crystal; space group; functional; formation energy [eV/atom]
Cl7Li3Sr2; No. 12; PBEsol; -2.21